Calculated properties

At the B2GP-PLYP-D3(BJ)//ωB97X-D3(BJ) level, the gas-phase dissociative electron attachment e⁻ + Mo(iPrCp)H2 → MoH2⁻ + iPrCp (remark: not checked against measurements) shows a thermochemical threshold energy at 0 K of 2.74 eV. At the r2SCAN+rVV10 level, Pd grown pseudomorphically on Pt(100) (remark: this method missed its lab check on wetting) shows a binding energy per atom of the first monolayer against free atoms (positive if bound) of 4.64 eV. According to r2SCAN meta-GGA, an In atom (bonded to 6 O; 4.00 Å from the defect) at an O vacancy (charge 0; the missing O was bonded to 3 In and 1 Ga; nearest metals In at 2.1 Å, In at 2.1 Å, Ga at 2.2 Å, In at 2.4 Å and In at 2.6 Å) in a-In–Ga–Zn–O with cation ratio In:Ga:Zn = 3:1:1 (remark: such values missed their lab check, which had only other elements; a learned potential made the glass; it may ionize in a larger cell) has a quadrupole coupling C_Q of ¹¹⁵In of 257 MHz and a field-gradient asymmetry η of 0.69. According to r2SCAN meta-GGA, a pair made of S at the O position and F at an interstitial site in low quartz (silicon dioxide) (charge +1, atom: Si with 3 O at 1.58 to 1.59 Å and 1 S at 2.23 Å, 2.2 Å from the defect) has a Bader charge of Si (ground state) of 3.13 e and a change in the Bader charge of Si (from the perfect crystal) of -0.10 e. According to LAK ΔSCF on r2SCAN geometries, an O atom (neighbours In at 2.16 Å (which has 6 O), In at 2.16 Å (6 O), In at 2.22 Å (5 O), In at 2.32 Å (4 O); 3.7 Å from the defect) at an O vacancy (charge 0; the missing O was bonded to 4 In; nearest metals In at 1.7 Å, In at 2.1 Å, In at 2.5 Å, In at 2.6 Å and Ga at 3.8 Å) in amorphous In-Ga oxide (In:Ga = 1:1) (remark: not checked against measurements; a learned potential made the glass; includes a lasting rearrangement of the glass) has a core-level O 1s binding-energy shift (relative to its element's mean in the defect-free film) of -0.27 eV. At the r2SCAN+rVV10 level, a free-standing (10-10) film of 6 cation layers cut from wurtzite (P63mc) ZnO (bare) (remark: not checked against measurements) shows a surface energy (mean of both faces) of 1.29 J/m², an energy relative to the bulk wurtzite (P63mc) phase of 225.9 meV per cation and a magnitude of the difference between its faces' vacuum levels of 0.01 eV. According to optB88-vdW//rev-vdW-DF2, the step from SiH4* + Br* to SiH3* + HBr* on the C49-TiSi2(021) slab terminated by silicon (axes chosen so that b > c > a) (remark: not checked against measurements) has a reaction energy (each species adsorbed separately) of 0.63 eV. At the transition-state theory on rev-vdW-DF2//r2SCAN+rVV10 level, the reaction HfCl4 → HfCl2* + Cl* + Cl* (in which further bonds part too) on Ta(110) (clean surface) (1.23 nm² supercell, gas pressure 10 Pa) (remark: this method missed its lab check on sticking probabilities; a higher saddle may lie on the way; other bonds change too) shows a log10 of the net rate per site in s⁻¹, ignoring competing reactions (150 °C) of 3.8, a log10 of the net rate per site in s⁻¹, ignoring competing reactions (250 °C) of 3.3, a log10 of the net rate per site in s⁻¹, ignoring competing reactions (350 °C) of 2.9 and a log10 of the net rate per site in s⁻¹, ignoring competing reactions (450 °C) of 2.5. According to ωB97M-V//ωB97X-D3(BJ), the gas-phase reaction SiHClBr2⁻ → SiHBr2⁻ + Cl (remark: not checked against measurements) has a dissociation energy at 0 K of 2.86 eV. At the ωB97M-V/SMD//B3LYP-D4 level, the aqueous cleavage of the Si-N bond of Si(CH3)2(NH2)-NHSiH3 (a cluster model of SiCN) by water (helped by H3PO4) (3 further explicit waters, etchant at 1 mol/L, an alternative to the lowest path found, associative path) (remark: this method missed its lab check; ωB97M-V's Si-N barriers are far below those from measured etch rates) shows a Gibbs energy barrier at 25 °C (largest rise from the reactants or any minimum reached first) of 46.0 kJ/mol. At the r2SCAN+rVV10 level, tetragonal (P42/nmc) Hf0.5Zr0.5O2:Nd with Nd at a cation-site fraction of 12.5% and compensating V_O at an O-site fraction of 3.12% (σ = 0, single SQS configuration, Hf14Zr14Nd4O62) shows a mean Bader charge of Nd of 2.22 e, a mean Bader charge of Hf of 2.73 e, a mean Bader charge of Zr of 2.69 e and a mean Bader charge of O of -1.37 e. At the RPBE on rescaled rev-vdW-DF2 geometries level, a single Al-for-Si substitution 2.6 Å under the mixed Si–Ti termination of Ti5Si3(0001) (remark: the same calculation in rev-vdW-DF2 missed its lab check on pure metals) shows a substitution energy (Al taken from solid Al, Si returned to solid Si) of 1.20 eV and a segregation energy (from the like site 5.1 Å deep, negative if this site is favored) of -0.07 eV. According to DFT (PBEsol), P at a substitutional site in molybdenum (remark: this method missed its lab check) has an isotropic principal value of the elastic dipole (positive if it expands the crystal) of -7.8 eV. According to transition-state theory on RPBE with PBEsol's prefactor, a lone Cu adatom on Cu(100) capped with one pseudomorphic Ni monolayer (remark: not checked against measurements; the added element's arrangement is assumed; the prefactor is assumed, and may be tenfold off) has a rate per path of exchange with a surface atom (25 °C) of 1.5e+06 s⁻¹, a rate per path of exchange with a surface atom (100 °C) of 3e+07 s⁻¹, a rate per path of exchange with a surface atom (250 °C) of 8.8e+08 s⁻¹ and a rate per path of exchange with a surface atom (400 °C) of 5.7e+09 s⁻¹. At the CCSD(T)//ωB97X-D3(BJ) level, gas-phase negative ion formation via e⁻ + MoO2H2 → MoO2H⁻ + H (remark: not checked against measurements; some of this molecule's thresholds have a large triples correction) shows a thermochemical threshold energy at 0 K of 0.83 eV. At the HISS level, an interstitial O2 molecule in amorphous InGaZnO4 of low density (5.53 g/cm³) (mean over sites beside voids, Fermi level at the conduction band minimum, against O2 gas) (remark: a learned potential made the glass; not checked against measurements, and a related check on crystals missed; without dispersion) shows a formation energy (charge 0) of 0.44 eV, a formation energy (charge -1) of -0.44 eV and a formation energy (charge -2) of -1.00 eV. At the HSE06 at r2SCAN's lattice level, a pair made of Ga at the Al position and H at an interstitial site in sapphire (aluminium oxide) (charge -1, C3 symmetry, local vibrational mode: the highest of 2, mainly a stretch of Ga-H) (remark: rough, as the stretch pulls hard on its neighbours) shows a harmonic wavenumber of 2192 cm-1. At the a mean-field microkinetic model on rev-vdW-DF2 (worse than guessing on published processes) level, three-step thermal ALD of IrAl on the Al/Ir-terminated (110) surface of IrAl with Ir(CH2CHCH2)(CO)3, Al(N(CH3)2)3 and H2 dosed in that order (doses: 10 Pa for 2 s then 100 Pa for 10 s then 100 Pa for 10 s, with 5 s purges) (remark: this model missed its lab check; growth from the precursor alone may be false; the model has no sink for the precursor's carbon, so any that stays limits growth; no growth of IrAl, with solid C favoured; that may be false, as this functional puts deposition too far uphill; not yet steady) shows a net Al growth per cycle (100 °C) of 0.00 atoms/nm² and a net Ir growth per cycle (100 °C) of 0.026 atoms/nm². According to r2SCAN+SOC + a Boltzmann size-effect model, B19 MoPt (no grain boundaries, completely diffuse surface scattering, orientation average) (remark: not checked against measurements; its bulk resistivity comes from a calculation that missed its lab check) has a square-wire resistivity at 295 K (5 nm wide) of 52.3 μΩ cm, a square-wire resistivity at 295 K (10 nm wide) of 38.1 μΩ cm, a square-wire resistivity at 295 K (20 nm wide) of 31.1 μΩ cm and a square-wire resistivity at 295 K (50 nm wide) of 27.1 μΩ cm. At the DD-PBE0 on HSE06 geometries level, a vacancy of O in MgO (Fm-3m) (charge +1, spin 1/2, about Oh symmetry, nucleus: Mg with 5 O at 2.01 to 2.09 Å, with the most spin, mean of 6 alike) (remark: the isotropic part lacks core polarization) shows an isotropic ²⁵Mg hyperfine coupling a of -10.1 MHz and an axial ²⁵Mg hyperfine coupling b (A∥ = a + 2b) of -1.36 MHz. According to PBEsol + Boltzmann transport with a constant mean free path, ScOsB2 (#62) (r2SCAN-relaxed structure, b < a < c) (remark: the same calculation in r2SCAN missed its lab check) has an ordinary weak-field Hall coefficient at 295 K (negative if electron-like) (field along a) of -9.85 ×10⁻¹⁰ m³/C, an ordinary weak-field Hall coefficient at 295 K (negative if electron-like) (field along b) of 1.04 ×10⁻¹⁰ m³/C, an ordinary weak-field Hall coefficient at 295 K (negative if electron-like) (field along c) of -0.177 ×10⁻¹⁰ m³/C and an ordinary weak-field Hall coefficient at 295 K (negative if electron-like) (averaged over directions) of -3.00 ×10⁻¹⁰ m³/C. According to r2SCAN meta-GGA, an O vacancy near the interface of nitrided SiO2 on the polar faces of 4H-SiC (5.5 Å into the amorphous SiO2 from interface 1, the Si face, (0001), of 4H-SiC against nitrided SiO2, at a site bonded to 2 Si, Fermi level at the VBM of 4H-SiC, against O2 molecules) (remark: one site in one model; not checked against measurements) has a formation energy (charge 0) of 5.94 eV. According to r2SCAN+rVV10, the reaction NH3(g) → NH2* + H* (dissociative adsorption; NH2 goes to the Si atom and H to the Ge atom) at neighbouring atoms of two dimers in one row (bare Si and bare Ge) on bare silicon (001) wafer surface, 2×1 reconstructed (2.36 nm² surface cell) (remark: this method missed its lab check on barriers; a state with two lone dangling bonds may have a lower, spin-polarized form; the adsorbed state is at another site) has an activation barrier (from the adsorbed state) of 1.11 eV. According to ωB97X-D3(BJ), gaseous Ti(NHMe)(OMe)3⁻ (doublet, anion of: trimethoxo(methylamido)titanium) has a Hirshfeld charge on the Ti atom of 0.45 e, a Hirshfeld charge on the methylamido ligand of -0.33 e, a least positive Hirshfeld charge on one methoxo ligand of -0.39 e, a most positive Hirshfeld charge on one methoxo ligand of -0.37 e, a Hirshfeld spin population on the Ti atom of 0.89 and a Hirshfeld spin population on the methylamido ligand of 0.04.